Mo3Mn3Ir3SiGe2 in Imm2 by MACE-MPA-0 (machine-learned potential) -> Hill-averaged shear modulus GH 91.05 GPa, polycrystalline Young's modulus (Hill) 242.3 GPa, maximum phonon frequency at Γ (simulation cell) 298.5 cm^-1, mixing enthalpy with respect to F-43m MoMnIrSi and F-43m MoMnIrGe 4.251 meV per atom, ν (Hill average) 0.330, polycrystalline P-wave velocity 5.490 km/s
CaAu5 in F-43m by HISS+SOC -> V/N 19.6 Å³ per atom
hexagonal CdS, [0001], [1-100] shear strain component = +1.5% by PET-OMat-S+D3(BJ) (machine-learned potential) -> energy relative to the unstrained structure 0.224 meV per atom, tangential stress 0.203 GPa
CsAcSSe in R3m by DFT (PBEsol) -> lowest zone-center optical phonon frequency (negative if imaginary) 45.68 cm^-1, relative permittivity εr (electronic contribution, averaged over directions) 4.896, n∞ (orientational average) 2.213, refractive index difference ne − no -0.154
Sr2IrNi in R3m by HSE06+D3(BJ) -> calculated E_gap 0.00 eV
MgSiO3 post-perovskite in Cmcm by RS-DDH -> calculated E_gap 8.31 eV; vs experiment: MgSiO3 (enstatite, Pbca): band gap 8.8 eV (300 K, normal-incidence specular reflectance)
TiPtS2Se2 in P-3m1 by DFT-LDA (remark: without LO-TO splitting) -> ω_max(Γ) 352 cm^-1
V3Ag in Cmmm by SCAN -> V/N 14.1 Å³ per atom